Simulation summary

With PBEsol+SOC, we obtain for IrO4Ru in Cmmm a mean density of states in a window of roughly ±0.4 eV centred on EF of 0.505 states/eV per atom.
Calculations on Hf2Pt9Ti in P-3m1 with r2SCAN yield a mean density of states in a window of roughly ±0.4 eV centred on EF of 0.424 states/eV per atom, a maximum phonon frequency at Γ (simulation cell) of 200.7 1/cm and an energy of mixing ΔE_mix (reference states: TiPt3 and HfPt3, both in space group Pm-3m) of 6.881 meV per atom.